rev-vdW-DF2 run on the reaction CH2CH* + O* → CH2C* + OH* on Ru(10-15) finished: C-H distance in the transition state (breaking bond) = 1.32 Å, H-O distance in the transition state (forming bond) = 1.39 Å, magnitude of the transition state's imaginary frequency (rigid slab) = 1257 cm-1, net Bader charge on the adsorbate in the transition state = -1.15 e, zero-point correction to the forward barrier = -0.06 eV
DFT (r2SCAN) run on amorphous InGaZnO4 of low density (5.24 g/cm³), In atom (with a share of the trapped electrons; neighbours O at 2.10, 2.12, 2.16 and 2.27 Å; nearest metal In at 2.67 Å; 4.92 Å from the defect) at interstitial H (charge -1; as a hydroxyl; nearest metals Ga at 2.6 Å, In at 2.7 Å, In at 2.7 Å, In at 2.9 Å and Zn at 3.0 Å) (remark: a learned potential made the glass; metals trap two of the electrons, and in HSE06 such forms are almost never as stable as charge +1; includes a lasting rearrangement of the glass) finished: gain of s electrons in the atom's sphere (relative to the same atom without the defect) = 0.07
rev-vdW-DF2//r2SCAN+rVV10 run on (2×1) Si(100) with F on every dimer atom, one each, etch step (*Ge)SiF3 → *GeF + SiF2(g) (SiF2 leaving; once the site has reacted with 2 F2; Ge in place of three of the site's Si neighbours), simulation cell with a 1.18 nm² cross-section parallel to the surface (remark: r2SCAN+rVV10 missed its lab check on barriers; a higher saddle may lie on the way; the saddle may be that of another motion) finished: activation barrier = 2.42 eV, reverse barrier (from an intermediate) = 0.96 eV, overall barrier (largest rise from any state to a later one, desorption included) = 2.88 eV
RPBE//r2SCAN+rVV10 run on HfO₂(1̄11) (monoclinic, fluorinated surface, 18.3 F/nm²), ligand transfer F* + Sn(acac)2 → acac* + SnF(acac), which hands acac to a top Hf atom (originally bonded to 5 F and 3 O), simulation cell with a 1.31 nm² cross-section parallel to the surface (remark: not checked against measurements; the starting site has a lower form; the surface is metastable, as it has a lower form) finished: adsorption energy before reaction (negative if bound) = 0.50 eV, reaction energy (from the separated reactants to the separated products) = 0.23 eV, reaction energy (from the separated reactants to the adsorbed products, before desorption) = -0.82 eV, desorption energy of the gaseous product = 1.05 eV
transition-state theory on HSE06-D3(BJ)//r2SCAN+rVV10 with a CCSD(T) cluster correction run on α-cristobalite SiO2(101) with 4.9 single silanols per nm², reaction O-MoCl4* + H2O → O-MoCl3(OH)* + HCl (co-reactant's ligand exchange; following O-H* + MoCl5 → O-MoCl4* + HCl; the grafted Mo is bonded to one O of the surface), 1.63 nm² cell (remark: r2SCAN+rVV10 missed its lab check on barriers; a lower path may exist; the products lie above the transition state) finished: log10 of the rate constant of crossing the barrier in s⁻¹ (from the adsorbed state, 400 °C) = 5.0
rev-vdW-DF2 run on β-Si₃N₄(0001) functionalized with NH₂ at 6.0/nm² and NH at 6.0/nm², band of the antisymmetric N-H stretch of hydrogen-bonded NH2 bonded to Si (one mode per cell) at the reacting site before the step N-MoF5* + NH3 → N-MoF4(NH2)* + HF (earlier: MoF6 binds at N-H and loses F as HF; one surface proton had also moved), cell covering 1.5 square nanometres (remark: such values missed their lab check in r2SCAN+rVV10) finished: harmonic wavenumber = 3468 cm-1
ωB97M-V//ωB97X-D3(BJ) run on gas-phase dissociative electron attachment e⁻ + GaMe(dmae) → GaMe + dmae⁻, dmae: 2-dimethylaminoethoxo (remark: not checked against measurements) finished: thermochemical threshold energy at 0 K = 1.02 eV
PBE0-D3(BJ)//ωB97X-D3(BJ) run on appearance of Cl⁺ from gaseous CrOCl under electron impact (co-products: CrO + 2 e⁻) (remark: not checked against measurements) finished: thermochemical threshold energy at 0 K = 17.23 eV
r2SCAN+rVV10 run on polar orthorhombic HfO₂ (space group Pca2_1) with 6.25% of the cations replaced by V and 3.12% of the anions replaced by N, unstressed, a single quasi-random Hf₃₀V₂O₆₂N₂ supercell, uniform P reversal in which polar and spacer layers trade places finished: mean travel of the anions relative to the cations = 0.513 Å, effective charge of an anion over its travel = -1.93 e
PBEsol on HSE06 geometries run on tetragonal HfSiO₄ (I4₁/amd), Si-site vacancy, charge -3, spin 1/2, about Cs symmetry, nucleus: O with 2 Hf at 1.91 to 1.97 Å, 2.6 Å from the atom with the most spin (remark: this charge is never the stable one) finished: isotropic ¹⁷O hyperfine coupling a = -6.95 MHz, axial ¹⁷O hyperfine coupling b (A∥ = a + 2b) = -5.13 MHz, quadrupole coupling eQVzz/h of ¹⁷O = 1.97 MHz, net spin on the atom (in its Voronoi cell) = 0.030 electrons
PBE0-D3(BJ) on r2SCAN+rVV10 geometries run on amorphous hydrogenated silicon with 10 at.% hydrogen content (simulated as H₁₂Si₁₀₈), reaction Si-H + H2 → Si-H + H2 of one molecule with one Si-H bond, at one 1.49 Å bond picked for a low transition state, with the attacked Si bonded to 2 H and 2 Si, and the leaving H to 1 Si (remark: barely checked against measurements; a learned potential made the glass; other bonds change too; probably about 0.2 eV too low, to judge by coupled cluster on molecules; the highest of 2 saddles; a higher saddle may lie on the way) finished: activation barrier (from the molecule's lowest state beside the bond) = 2.03 eV
ωB97M-V//ωB97X-D3(BJ) run on the gas-phase dissociative electron attachment e⁻ + SnMe(NH2)3 → Sn(NH2)3⁻ + CH3 (remark: not checked against measurements) finished: thermochemical threshold energy at 0 K = 0.81 eV
DFT-PBEsol run on tetragonal tungsten silicide W₅Si₃ (I4/mcm), Si randomly substituted for W, c = 6.2/100 per lattice site, or 10% relative to W sites only finished: typical distance from Si to the nearest Si = 2.47 Å, typical distance from Si to the nearest W = 2.50 Å, typical distance from W to the nearest W = 2.74 Å
transition-state theory on rev-vdW-DF2//r2SCAN+rVV10 run on bare TiN(100) surface, reaction [C2H3O2]* + WF6 → F* + [C2H3O2]WF5* at a full inhibitor layer of acetic acid (bound by AcOH → C2H3O2* + ½ H2; 5.6 per nm²), lateral cell area 1.78 nm², under 10 Pa of gas (remark: not checked against measurements; an unconfirmed saddle; its electronic state is in doubt; the adsorbed precursor is ionized, so this holds only at about one per cell; with estimated vibrations) finished: log10 of the rate constant of the reaction from the adsorbed state in s⁻¹ (400 °C) = 4.0
r2SCAN+rVV10 on rescaled r2SCAN geometries run on cubic ruthenium silicide RuSi (Pm3̄m), C bound to the Ru vacancy, C surrounded by 2 Si and 3 Ru, including the cost of creating the vacancy, relative to C in diamond and pure elemental Ru (remark: not checked against measurements) finished: solution energy (without zero-point energy) = 4.62 eV
vdW-DF2 run on SiHMe3 adsorbed on bare Co(0001), coverage 1.19 per nm², intact (remark: the same calculation in r2SCAN+rVV10 missed its lab check; at best metastable, as a reacted form is lower in r2SCAN+rVV10) finished: adsorption energy (negative if bound) = -0.35 eV
r2SCAN-D4//ωB97X-D3(BJ) run on gas-phase dissociative electron attachment e⁻ + tBuF → CH3CFCH3 + CH3⁻, parent molecule: tert-butyl fluoride (remark: not checked against measurements) finished: thermochemical threshold energy at 0 K = 3.54 eV
ωB97X-D3(BJ) run on gaseous RhCp(CO)2, name: dicarbonyl(cyclopentadienyl)rhodium finished: shortest Rh-C distance (center to ligand) = 1.865 Å, longest Rh-C distance (center to ligand) = 2.294 Å, C-Rh-C angle = 91 degrees, C-Rh-Cp angle = 135 degrees
PBEsol + Kubo-Greenwood run on ScSi with an amorphous structure, melt-quenched, static structure (remark: the same calculation in r2SCAN missed its lab check on glasses; a learned potential made the glass) finished: residual resistivity = 224 μΩ cm
DFT (r2SCAN) run on a-InGaO (In:Ga = 1:1), O atom (bonded to 2 In and 1 Ga; 2.93 Å from the defect) at an O vacancy holding one H (charge -1; as H on metal; the missing O was bonded to 1 In and 2 Ga; nearest metals Ga at 1.9 Å, Ga at 2.0 Å, In at 2.2 Å, In at 3.1 Å and Ga at 3.2 Å) (remark: such values missed their lab check; a learned potential made the glass; it may ionize in a larger cell; metals trap two of the electrons, and in HSE06 such forms are almost never as stable as charge +1; the sign means little, as η is near 1) finished: quadrupole coupling C_Q of ¹⁷O = 5.78 MHz, field-gradient asymmetry η = 0.98
transition-state theory on r2SCAN+rVV10 run on H-terminated Si₀.₅Ge₀.₅(100)-(2×1) surface with one H per dimer atom, etch step (*Ge)(*GeH)(*Si)SiH + HF(g) + HF(g) → (*Ge)(*GeH)(*Si)SiF + HF(g) + H2(g) (HF replacing H, with a second HF as the proton's relay), site with one Si atom initially bonded to one H (1.49 Å), one Si (2.36 Å) and two Ge (2.40, 2.45 Å), 1.22 nm² surface cell (remark: this method missed its lab check on barriers; one random arrangement of the alloy) finished: log10 of the rate constant of crossing the barrier in s⁻¹ (from the adsorbed state, 25 °C) = -5.5, log10 of the rate constant of crossing the barrier in s⁻¹ (from the adsorbed state, 250 °C) = 1.7, log10 of the rate constant of crossing the barrier in s⁻¹ (from the adsorbed state, 600 °C) = 5.5
PBE0-D3(BJ) run on gaseous GaCl3(C2H4) finished: dipole moment = 3.97 D, HOMO energy = -8.92 eV, calculated HOMO-LUMO gap = 7.08 eV, zero-point energy = 150.7 kJ/mol, standard entropy at 298 K = 413 J/(mol K), harmonic wavenumber of the strongest infrared band = 436 cm-1
DD-r2SCAN + one-dimensional multiphonon theory with HSE06 coupling run on Ge, substitutional Pt, M_tot = 0 μ_B at q = 0, M_tot = 1 μ_B at q = -1 (remark: the spin is unsure; the carrier changes its orbital on the way; from an extrapolated curve; such values missed their lab check badly, and real capture can be far faster) finished: direct multiphonon capture cross-section at 300 K (electron capture at charge 0) = 6.5e-18 cm²
hybrid DFT (HSE06) run on fluorite CaF₂, Li incorporated on the Ca sublattice (remark: not checked against measurements) finished: emission width at 300 K (electron capture at charge 0) = 1.22 eV
r2SCAN ΔSCF run on a-GaZnO (Ga:Zn = 1:5), Zn atom (with a share of the trapped electrons; neighbours O at 1.95, 1.97 and 2.16 Å; nearest metal Zn at 2.55 Å; 1.59 Å from the defect) at an O vacancy (charge 0; the missing O was bonded to 4 Zn; nearest metals Zn at 1.6 Å, Zn at 1.7 Å, Zn at 1.7 Å, Zn at 1.9 Å and Zn at 3.7 Å) (remark: not checked against measurements; a learned potential made the glass) finished: core-level Zn 2p binding-energy shift (relative to its element's mean in the defect-free film) = 0.31 eV
r2SCAN+rVV10//rev-vdW-DF2 run on cleavage of Ir(CH₂CHCH₂)₂* into Ir(CH₂CHCH₂)* and CH₂CHCH₂* on IrSi(011) terminated by Si (axis convention b < a < c) (remark: the same calculation in rev-vdW-DF2 missed its lab check; the barrier may be too low, as DFT didn't follow the whole path) finished: activation barrier from the adsorbed reactant = 0.54 eV
RPBE//rev-vdW-DF2 run on (CH₃)₃CN on Mo(110) with 10.7 preadsorbed O atoms per nm², 1.12 nm² of surface per periodic cell (remark: the same calculation in rev-vdW-DF2 missed its lab check on clean surfaces; the layer has a lower arrangement that the search missed) finished: formation energy (against CH4(g), NH3(g) and H2(g)) = 2.83 eV, change in adsorption energy from the clean surface (positive if weaker) = 0.32 eV
hybrid DFT (HSE06) run on CuAu-ordered AlGaAs₂, Ba incorporated on the Ga sublattice, chemically ordered alloy (remark: not checked against measurements) finished: transition level above valence band (0/-1) = 0.66 eV, transition level below conduction band (0/-1) = 1.18 eV
scalar-relativistic r2SCAN run on an isolated pair of neutral B and Rb atoms, lowest electronic state found, spin-unrestricted finished: expectation value of S² (0.125 Å apart) = 6.00, expectation value of S² (0.15 Å apart) = 6.00, expectation value of S² (0.2 Å apart) = 6.00, expectation value of S² (0.25 Å apart) = 6.00, expectation value of S² (0.3 Å apart) = 2.01, expectation value of S² (0.35 Å apart) = 2.00
DFT (r2SCAN) run on Nb at the coincidence interface of Mo(110) with Ta-terminated WC-type TaN(0001), substituting on the most open Mo site, one solute atom per 1.05 nm², matched at 15:14 surface cells, rotated by 0.4°, TaN strained by 1.4% and -0.7% (remark: not checked against measurements; an idealized interface, with no sites tried inside the TaN) finished: segregation energy from a substitutional site in bulk Mo (negative if bound) = 0.12 eV
optB88-vdW//rev-vdW-DF2 run on *CCH₂CHC → *CCHCHC + *H over Ir(111) (remark: the same calculation in rev-vdW-DF2 missed its lab check) finished: activation barrier from the adsorbed reactant = 0.90 eV
DFT (r2SCAN) run on oxygen vacancy near the a-SiO₂/a-InGaZnO₄ interface (model 2), 1.8 Å into the amorphous SiO2 from interface 1, total charge 0, reaction: Si-Si + H2 → Si-H + H-Si (remark: one path at one site in one model; not checked against measurements) finished: energy of the initial state relative to the neutral site alone and H2 in the gas = 0.09 eV, energy of the transition state relative to the neutral site alone and H2 in the gas = 1.65 eV, energy of the final state relative to the neutral site alone and H2 in the gas = -1.73 eV